Computed values

VAlF5 (Immm) / HSEsol / net spin moment 0.43 Bohr magnetons per atom